sphalerite-type CdTe, (001) biaxial strain, ε = -2% by Stillinger-Weber (force field) → energy relative to the unstrained structure 5.525 meV/atom, average in-plane stress (σ_xx + σ_yy)/2 (tensile > 0) -1.326 GPa
WMoSe4 (Pmmn), +1% axial strain in the [010] direction by r2SCAN+D3(BJ)-ATM → energy relative to the unstrained structure 0.247 meV/atom, uniaxial stress (tension positive) 0.376 GPa
CdHgTe2 (P-4m2), -1% biaxial strain in the (100) plane by PBEsol → energy relative to the unstrained structure 1.414 meV/atom, average in-plane stress (σ_xx + σ_yy)/2 (tensile > 0) -0.638 GPa
IrPd2NiGe2 (P-4m2), -1.2% axial strain in the [100] direction by MACE-MPA-0 (machine-learned potential) → energy relative to the unstrained structure 0.340 meV/atom, uniaxial stress (tension positive) -0.584 GPa
WMo2Si6 (C222), -1.6% axial strain in the [010] direction by PET-OMAD-S+D3(BJ) (machine-learned potential) → energy relative to the unstrained structure 4.029 meV/atom, uniaxial stress (tension positive) -6.515 GPa
BaSrTi2O6 (Pm), uniaxial ε_[100] = +3%, ε_⊥ = 0 by PET-OMAD-S (machine-learned potential) → energy relative to the unstrained structure 4.491 meV/atom, uniaxial stress (tension positive) 3.548 GPa
Cd7SSe2Te4 (Cm), +1.6% biaxial strain in the (001) plane by Stillinger-Weber (force field) → energy relative to the unstrained structure 3.638 meV/atom, average in-plane stress (σ_xx + σ_yy)/2 (tensile > 0) 1.178 GPa
KBSi2O6 (P212121), -3% uniaxial strain along [001] by PBEsol → energy relative to the unstrained structure 4.684 meV/atom, uniaxial stress (tension positive) -4.031 GPa
Na4H3F (Pm-3m), +0.5% axial strain in the [110] direction by rev-vdW-DF2 → energy relative to the unstrained structure 0.060 meV/atom, uniaxial stress (tension positive) 0.272 GPa
ScIn3N4 (Pm-3m), +2.4% uniaxial strain along [111] by LDA → energy relative to the unstrained structure 6.973 meV/atom, uniaxial stress (tension positive) 7.770 GPa
KSbO3 (R-3), [0001]–[11-20] shear strain: +6.75% by MACE-MPA-0 (machine-learned potential) → energy relative to the unstrained structure 5.276 meV/atom, shear component of the stress tensor 1.590 GPa
TaVMoO8 (Cm), -2.25% biaxial strain in the (010) plane, other dimensions held by PBEsol → energy relative to the unstrained structure 18.19 meV/atom, average in-plane stress (σ_xx + σ_yy)/2 (tensile > 0) -9.746 GPa
InGa2Al2Sb5 (R3m), [11-20]–[1-100] shear strain: +5.4% by PBEsol → energy relative to the unstrained structure 7.902 meV/atom, shear component of the stress tensor 1.549 GPa
spinel Co3O4, (111) biaxial strain, ε = -2.25% by SevenNet-l3i5 (machine-learned potential) (remark: not the ground state) → energy relative to the unstrained structure 8.183 meV/atom, average in-plane stress (σ_xx + σ_yy)/2 (tensile > 0) -6.125 GPa
wurtzite AlN (P63mc), +0.5% uniaxial strain along [1-100] by MEAM (force field) → energy relative to the unstrained structure 0.153 meV/atom, uniaxial stress (tension positive) 0.941 GPa
Sr2HfTiO6 (Amm2), (001) biaxial strain, ε = -1.6% by MACE-MPA-0+D3(BJ) (machine-learned potential) → energy relative to the unstrained structure 7.000 meV/atom, average in-plane stress (σ_xx + σ_yy)/2 (tensile > 0) -5.452 GPa
PtAu (P-6m2), -0.5% uniaxial strain along [0001] by PET-OMat-S (machine-learned potential) → energy relative to the unstrained structure 0.195 meV/atom, uniaxial stress (tension positive) -0.763 GPa
ZnTe (F-43m), -4.5% uniaxial strain along [110] by PBE → energy relative to the unstrained structure 12.22 meV/atom, uniaxial stress (tension positive) -3.005 GPa
WMo2S4TeSe, 2D sheet, biaxially strained in plane by +3% by GFN1-xTB (tight binding) → energy relative to the unstrained structure 16.84 meV/atom, average in-plane stress σ_2D (+ tensile, − compressive) 2.750 N/m
Na2MnGeS4 (I-42m), (110) biaxial strain, ε = -2.4% by MACE-MPA-0 (machine-learned potential) → energy relative to the unstrained structure 5.721 meV/atom, average in-plane stress (σ_xx + σ_yy)/2 (tensile > 0) -1.814 GPa
Cu4Al3 (C2/m), (001) biaxial strain, ε = +2% by EAM (force field) → energy relative to the unstrained structure 4.578 meV/atom, average in-plane stress (σ_xx + σ_yy)/2 (tensile > 0) 2.743 GPa
Cd2SSe (R3m), (0001) biaxial strain, ε = +3% by PBE+D3(BJ) → energy relative to the unstrained structure 12.58 meV/atom, average in-plane stress (σ_xx + σ_yy)/2 (tensile > 0) 2.480 GPa
InGa2Al2As5 (Cm), -2% biaxial strain in the (001) plane by PET-OMAD-S (machine-learned potential) → energy relative to the unstrained structure 6.481 meV/atom, average in-plane stress (σ_xx + σ_yy)/2 (tensile > 0) -2.227 GPa
Ca3BN2Br3 (R32), +3% biaxial strain in (0001), no Poisson relaxation by r2SCAN → energy relative to the unstrained structure 7.297 meV/atom, average in-plane stress (σ_xx + σ_yy)/2 (tensile > 0) 1.557 GPa
Bi2Sb2Se3Te3 (R3m), uniaxial ε_[1-100] = +2%, ε_⊥ = 0 by SevenNet-l3i5+D3(BJ) (machine-learned potential) → energy relative to the unstrained structure 2.439 meV/atom, uniaxial stress (tension positive) 1.290 GPa
GaSe, 2D sheet, biaxially strained in plane by +0.8% by PBEsol → energy relative to the unstrained structure 0.910 meV/atom, average in-plane stress σ_2D (+ tensile, − compressive) 0.728 N/m
RuWO5 (Amm2), +2.25% biaxial strain in (010), no Poisson relaxation by CHGNet 0.3.0 (machine-learned potential) → energy relative to the unstrained structure 16.95 meV/atom, average in-plane stress (σ_xx + σ_yy)/2 (tensile > 0) 8.587 GPa
Hf4TiC5 (Immm), +1.6% biaxial strain in (100), no Poisson relaxation by MACE-MPA-0 (machine-learned potential) → energy relative to the unstrained structure 12.60 meV/atom, average in-plane stress (σ_xx + σ_yy)/2 (tensile > 0) 10.02 GPa
TaNbGa6 (P4/mmm), (001) biaxial strain, ε = -1.5% by PET-OMat-S (machine-learned potential) → energy relative to the unstrained structure 7.143 meV/atom, average in-plane stress (σ_xx + σ_yy)/2 (tensile > 0) -4.904 GPa
Ga2TeSe, 2D sheet, biaxially strained in plane by +1% by MACE-MPA-0 (machine-learned potential) → energy relative to the unstrained structure 1.370 meV/atom, average in-plane stress σ_2D (+ tensile, − compressive) 0.626 N/m
Si2SnGe (P31m), -2% biaxial strain in the (0001) plane by r2SCAN → energy relative to the unstrained structure 11.37 meV/atom, average in-plane stress (σ_xx + σ_yy)/2 (tensile > 0) -3.921 GPa
Sn4SiGe3 (P3m1), [0001]–[11-20] shear strain: +2.4% by GFN1-xTB (tight binding) → energy relative to the unstrained structure 0.974 meV/atom, shear component of the stress tensor 0.449 GPa